Calculated properties

With r2SCAN+rVV10, we obtain for MgNb₂N₄ (space group Ima2) an average volume per atom of 12.3 A^3/atom.
With r2SCAN, we obtain for LaF (space group P42/mmc) a magnetic moment of 0.15 μB per atom.
Calculations on Sr₄SnO₅ (space group P2₁/m) with r2SCAN yield an average volume per atom of 17.2 A^3/atom.
With r2SCAN, we obtain for Zn3HfO5 (space group Pca21) a ρ of 7.32 g/cm³, a signed distance to the hull of all other phases (positive above) of 37 meV/atom and a cohesion energy of 5.10 eV per atom.